Computed values

Compound	Case	Theory	Remark	net per-cycle Rh growth at 300 °C [atoms/nm²]
thermal ALD Rh on Rh(111), pulse sequence RhH(PF3)4 → O2 → H2	doses: 10 Pa for 2 s then 100 Pa for 10 s then 100 Pa for 10 s, with 5 s purges	a mean-field microkinetic model on r²SCAN+rVV10//rev-vdW-DF2 (worse than guessing on published processes)	this model missed its lab check; the slab's lower magnetic state isn't used; self-limited growth; the precursor alone deposits more if its residues can form a compound; not yet steady; growth that counts as self-limited may still rise with the dose	0.61